{"compound": "La5NS4", "space_group": "R-3m", "method": "r2SCAN meta-GGA", "mean atomic volume [A^3/atom]": 24.0}
{"compound": "Y8GeP3Te4", "space_group": "No. 166", "system": "I(Te) (site 1 of 2), substitution level 1/8", "method": "DFT (PBEsol)", "density of states within about 0.4 eV of the Fermi energy [states/eV per atom]": 0.341}
{"compound": "(100) Mn2AlSi surface", "space_group": "No. 139", "system": "thickness t = 3.7 Å", "method": "HSE06 hybrid DFT", "magnetic moment per atom [μ_B/atom]": 1.88}
{"compound": "(001) Sc5Co2 surface", "space_group": "No. 15", "system": "thickness t = 9.5 Å", "method": "HSE06 hybrid DFT", "remark": "doubtful: it includes the strain energy of another functional's geometry", "surface energy [J/m2]": 1.38}
{"compound": "Al6P2As3Sb", "space_group": "No. 6", "system": "Si(P) (site 2 of 2), substitution level 1/8", "method": "PET-OMAD-S+D3(BJ) (machine-learned potential)", "energy of substitution [eV]": 2.02}
{"compound": "cubic TiAl3", "system": "Si(Al), substitution level 1/48", "method": "PET-OMAD-S (machine-learned potential)", "energy of substitution [eV]": 0.14}
{"compound": "Tl2HgSe2", "space_group": "Pbam", "system": "(010) surface, 11.4 Å film", "method": "r2SCAN+rVV10", "conduction band minimum below the vacuum level [eV]": 4.32}
{"compound": "PtAg3", "space_group": "No. 221", "system": "Zn(Ag), substitution level 1/24", "method": "vdW-DF-cx", "remark": "doubtful: it includes the strain energy of another functional's geometry", "energy of substitution [eV]": -0.91}
{"compound": "ordered KIn0.75Ga0.25S2", "space_group": "No. 1", "method": "MACE-MPA-0 (machine-learned potential)", "bulk elastic modulus [GPa]": 24}
{"compound": "ordered Sr0.75Ca0.25Rh2", "space_group": "No. 8", "system": "V(Sr)^0 (next to 12 Rh and 4 Sr), 36-atom supercell, referenced to the pure elements", "method": "r2SCAN+D3(BJ)", "remark": "doubtful: it includes the strain energy of another functional's geometry", "defect formation enthalpy ΔHf [eV]": 3.13}
{"compound": "SrCuTeO6", "space_group": "No. 149", "system": "Li(i)^0, 27-atom supercell", "method": "r2SCAN meta-GGA", "displacement d_max of the most displaced host atom [Å]": 0.163}
{"compound": "MgLaPdSi2", "space_group": "No. 119", "system": "Sn(Si), substitution level 1/10", "method": "HSE06 hybrid DFT", "density of states within about 0.4 eV of the Fermi energy [states/eV per atom]": 0.211}